Q: What does r²SCAN give for Ga2SbS4 (space group P4/nnc)?
A: The DOS effective mass md* of the conduction band is 6.1 mₑ, the conduction band effective density of states Nc at 300 K is 3.8e+20 cm⁻³, the energy separation between the two lowest conduction bands is 0.00 eV, the valence-band hole effective mass is 2.4 mₑ, the valence-band density-of-states effective mass is 3.8 mₑ and the 300 K effective density of valence-band states NV is 1.9e+20 cm⁻³.

Q: What does r²SCAN+U give for UFr2F7 (space group C2/c, monoclinic)?
A: The maximum sphere-projected spin moment is 0.87 Bohr magnetons.

Q: What does r²SCAN give for YPdPtAl (space group P-6m2)?
A: The average Y Bader charge is 1.80 e, the average Pd Bader charge is -1.35 e, the average Pt Bader charge is -2.16 e and the average Al Bader charge is 1.71 e.

Q: What does r²SCAN give for YZr11 (space group P6/mmm)?
A: The average volume per atom is 24.1 Å3/atom.